Relaxed structures from a DFT study of these cases:
- solid Sm(C5H4SiMe3)3 (C5H4SiMe3 has SMILES C[Si](C)(C)c1cc[cH-]c1); molecular crystal
- gaseous Sm(C5H4SiMe3)3 (C5H4SiMe3 has SMILES C[Si](C)(C)c1cc[cH-]c1)

They can include metastable forms, forms that only their symmetry keeps from distorting, and reference structures, such as a clean host or a free molecule. Many lattices were held, and may come from another functional.

The crystal (SmSi3C24H39), relaxed in rev-vdW-DF2 with the lattice free:
{"group": "Pbca", "cell": {"a": 8.211, "b": 21.922, "c": 28.841}, "sites": [["C", "8c", 0.0328, 0.5887, 0.9884], ["C", "8c", 0.0601, 0.5832, 0.6445], ["C", "8c", 0.0623, 0.7194, 0.7123], ["C", "8c", 0.0624, 0.0671, 0.3124], ["C", "8c", 0.066, 0.0957, 0.6494], ["C", "8c", 0.0723, 0.5817, 0.3156], ["C", "8c", 0.0831, 0.7175, 0.2192], ["C", "8c", 0.0952, 0.0884, 0.9896], ["C", "8c", 0.1381, 0.7321, 0.0309], ["C", "8c", 0.1483, 0.2037, 0.0776], ["C", "8c", 0.1555, 0.2321, 0.5774], ["C", "8c", 0.1814, 0.2447, 0.6871], ["C", "8c", 0.2037, 0.1916, 0.4184], ["C", "8c", 0.2074, 0.6949, 0.6915], ["C", "8c", 0.2101, 0.7143, 0.5491], ["C", "8c", 0.2137, 0.2441, 0.919], ["C", "8c", 0.2203, 0.1706, 0.3714], ["C", "8c", 0.2229, 0.6802, 0.0487], ["C", "8c", 0.2276, 0.5436, 0.0753], ["C", "8c", 0.2371, 0.5694, 0.7373], ["C", "8c", 0.2375, 0.224, 0.8725], ["C", "8c", 0.2414, 0.7014, 0.2029], ["C", "8c", 0.2446, 0.2239, 0.3436], ["C", "8c", 0.2491, 0.0376, 0.4031], ["H", "8c", 0.0068, 0.187, 0.2657], ["H", "8c", 0.0154, 0.6006, 0.4907], ["H", "8c", 0.0265, 0.6255, 0.9624], ["H", "8c", 0.0349, 0.731, 0.0071], ["H", "8c", 0.0374, 0.618, 0.8331], ["H", "8c", 0.0377, 0.0903, 0.1635], ["H", "8c", 0.0414, 0.545, 0.9696], ["H", "8c", 0.0427, 0.0462, 0.649], ["H", "8c", 0.0469, 0.1938, 0.7785], ["H", "8c", 0.0557, 0.1769, 0.0955], ["H", "8c", 0.0571, 0.605, 0.61], ["H", "8c", 0.0573, 0.0926, 0.8383], ["H", "8c", 0.0585, 0.2423, 0.6731], ["H", "8c", 0.059, 0.5748, 0.1723], ["H", "8c", 0.0622, 0.5357, 0.3002], ["H", "8c", 0.068, 0.093, 0.2797], ["H", "8c", 0.068, 0.5336, 0.6388], ["H", "8c", 0.0681, 0.1109, 0.613], ["H", "8c", 0.0716, 0.0184, 0.3031], ["H", "8c", 0.0722, 0.2021, 0.5957], ["H", "8c", 0.0745, 0.6151, 0.2871], ["H", "8c", 0.083, 0.0889, 0.4923], ["H", "8c", 0.0842, 0.0405, 0.9783], ["H", "8c", 0.0988, 0.1173, 0.9583], ["H", "8c", 0.1202, 0.5453, 0.0981], ["H", "8c", 0.1231, 0.5775, 0.7565], ["H", "8c", 0.1412, 0.0413, 0.4256], ["H", "8c", 0.1431, 0.5484, 0.4244], ["H", "8c", 0.1613, 0.0845, 0.7595], ["H", "8c", 0.1641, 0.0529, 0.0968], ["H", "8c", 0.1732, 0.6675, 0.5414], ["H", "8c", 0.1874, 0.1629, 0.4489], ["H", "8c", 0.205, 0.1558, 0.2037], ["H", "8c", 0.2074, 0.2156, 0.9499], ["H", "8c", 0.237, 0.7245, 0.3062], ["H", "8c", 0.239, 0.0035, 0.5622], ["H", "8c", 0.2405, 0.0105, 0.8921], ["H", "8c", 0.2482, 0.6767, 0.8614], ["H", "8c", 0.2497, 0.5198, 0.7319], ["Si", "8c", 0.2169, 0.6004, 0.0263], ["Si", "8c", 0.2368, 0.6117, 0.6802], ["Si", "8c", 0.237, 0.0897, 0.3513], ["Sm", "8c", 0.0724, 0.7319, 0.1248]]}

A free molecule (24 C, 39 H, 3 Si and 1 Sm atoms), relaxed in rev-vdW-DF2:
67
pbc="F F F"
H -4.966 -4.237 1.501
H -3.33 -4.868 1.827
H -3.744 -4.26 0.209
H -3.267 -1.132 3.982
H -3.011 -2.875 4.217
H -4.647 -2.246 3.903
H -5.435 -1.24 1.083
H -4.093 -0.073 1.1
H -4.252 -1.232 -0.243
H 3.95 1.188 0.386
H 2.39 0.57 -0.155
H 2.906 0.328 1.539
H 3.949 3.414 2.703
H 2.415 4.193 3.169
H 2.729 2.505 3.629
H 1.783 4.915 0.192
H 3.335 4.195 -0.297
H 1.827 3.659 -1.068
H 2.603 2.283 -3.581
H 4.125 1.368 -3.557
H 3.332 1.806 -2.029
H 4.14 -1.658 -2.8
H 2.624 -2.487 -2.395
H 3.34 -1.33 -1.245
H 1.428 0.167 -5.515
H 1.44 -1.556 -5.08
H 2.97 -0.728 -5.469
H 1.761 -1.737 2.093
H 1.316 -2.809 -0.35
H -2.342 0.72 2.918
H -3.016 2.201 0.761
H -2.383 1.765 -1.897
H -2.732 -0.908 -2.11
H -0.618 -1.383 3.291
H -1.34 -3.132 -0.639
H 0.313 0.952 3.289
H -0.78 3.352 -0.189
H 0.236 2.286 -2.225
H -0.329 -2.025 -2.567
C -3.895 -4.092 1.287
C -3.582 -2.131 3.641
C -4.365 -1.11 0.847
C 2.903 1.047 0.704
C 2.866 3.249 2.827
C 2.271 3.976 -0.112
C 3.147 1.477 -3.062
C 3.16 -1.527 -2.313
C 1.993 -0.609 -4.974
C 0.785 -1.956 1.659
C 0.552 -2.53 0.373
C -1.654 1.293 2.297
C -2.01 2.07 1.157
C -1.598 1.03 -2.067
C -1.781 -0.38 -2.168
C -0.464 -1.789 2.293
C -0.841 -2.7 0.228
C -0.263 1.425 2.494
C -0.836 2.692 0.674
C -0.222 1.298 -2.229
C -0.517 -0.962 -2.419
C -1.502 -2.216 1.405
C 0.27 2.283 1.477
C 0.477 0.061 -2.443
Si -3.325 -2.371 1.793
Si 2.074 2.669 1.225
Si 2.195 -0.145 -3.159
Sm -0.466 -0.001 0.185

A free molecule (24 C, 39 H, 3 Si and 1 Sm atoms), relaxed in rev-vdW-DF2:
67
pbc="F F F"
H -3.661 -4.509 -1.193
H -2.889 -5.162 -2.661
H -3.948 -3.731 -2.765
H -0.619 -3.548 -4.062
H -0.067 -1.993 -3.401
H -1.672 -2.12 -4.16
H -0.121 -4.95 -1.294
H 0.453 -3.415 -0.606
H -0.878 -4.3 0.177
H 5.256 0.111 -0.512
H 3.912 0.13 0.65
H 4.427 1.637 -0.146
H 4.816 0.375 -3.54
H 3.187 0.714 -4.178
H 4.053 1.961 -3.255
H 2.358 -2.072 -1.026
H 2.146 -1.838 -2.778
H 3.763 -2.139 -2.112
H 1.852 3.383 3.459
H 0.608 4.648 3.56
H 0.967 3.883 1.996
H -2.895 2.209 2.929
H -2.047 3.026 1.594
H -2.409 3.911 3.09
H 0.279 1.921 5.782
H -1.415 1.442 5.538
H -1.003 3.161 5.759
H -3.564 1.558 -0.804
H -3.66 0.205 1.532
H -0.443 3.657 -0.295
H -1.53 2.344 -2.387
H 2.136 -1.479 1.267
H -0.236 -2.528 2.01
H -2.457 -0.058 -2.653
H -2.611 -2.235 1.126
H 1.95 2.549 0.229
H 0.18 0.415 -3.143
H 2.148 1.12 1.955
H -1.689 -0.576 3.155
C -3.186 -4.233 -2.148
C -0.946 -2.646 -3.52
C -0.447 -4.021 -0.798
C 4.272 0.557 -0.298
C 3.86 0.879 -3.322
C 2.808 -1.62 -1.924
C 0.866 3.692 3.076
C -2.096 2.931 2.692
C -0.667 2.216 5.302
C -3.198 0.545 -0.638
C -3.249 -0.17 0.595
C -0.007 2.8 -0.81
C -0.57 2.123 -1.925
C 1.314 -0.933 1.73
C 0.065 -1.49 2.133
C -2.629 -0.31 -1.607
C -2.708 -1.453 0.375
C 1.258 2.219 -0.543
C 0.326 1.102 -2.308
C 1.324 0.428 2.109
C -0.688 -0.464 2.74
C -2.285 -1.555 -0.99
C 1.482 1.143 -1.451
C 0.07 0.755 2.712
Si -1.707 -3.105 -1.86
Si 3.091 0.235 -1.728
Si -0.446 2.395 3.442
Sm -0.584 0.276 0.124
